DFT results

a Ruddlesden-Popper FeSr2O4(001) slab (6.2-Å-thick slab) was studied in DFT-PBE, where its largest on-site spin moment equals 2.774 Bohr magnetons.
Within PBE+D3(BJ), a 2D slab of InSb2Se4Br [C2/m] (2L) is found to have an electron affinity (EA) of 4.4 eV.
ZnCd4MgSe5S [Pm] was studied in MACE-MPA-0 (machine-learned potential), where its polycrystalline transverse sound velocity equals 1.789 km/s and its Debye temperature from elastic wave velocities equals 197.3 K.
Within DFT-PBEsol, SnNiHf half-Heusler (remark: doubtful: it includes the strain energy of another functional's geometry) is found to have an E_form of -0.7 eV per atom.
A sheet of Hf3S4Se2 [C2/m] (2 layers) was studied in PBE0@PBE, where its ionization energy equals 6.7 eV.
Pb3SSeTe [P3m1] was studied in DFT-PBE (remark: doubtful), where its directional harmonic mean hole mass ⟨1/mh*⟩⁻¹ equals 0.104 mₑ.
Neutral v_Se in ordered CdSe0.75S0.25 [P-43m] (pure-element reservoirs, 32-atom supercell) was studied in DFT-r2SCAN (remark: doubtful: it includes the strain energy of another functional's geometry), where its ΔEf equals 3.3 eV.
Cd2SeS [P4/mmm] was studied in DFT-PBEsol, where its Debye temperature from elastic wave velocities equals 282.7 K.
Na_Pb in tin lead selenide Sn3PbSe4 [Pm-3m] (site fraction 1/4) was studied in DFT-r2SCAN (remark: doubtful: the cell's symmetry or starting geometry may have kept it from a lower structure), where its average nearest-neighbor distance at the 6-coordinate dopant site equals 2.980 Å.
Within PBE+D3(BJ), neutral S_W in tungsten vanadium sulfide WVS4 [Amm2] (biaxially strained by -3% in the (10-10) plane, supercell of 24 atoms, pure-element chemical potentials) is found to have a ΔEf of 5.8 eV.
SnSi3Ge2N8 [Pm] was studied in DFT (LDA) (remark: doubtful: it includes the strain energy of another functional's geometry), where its E_form equals -0.8 eV per atom.
Nb3Au [Fm-3m] was studied in MACE-MPA-0 (machine-learned potential), where its ΔH_mix from the Im-3m end members Nb and Au equals 72.82 meV per atom.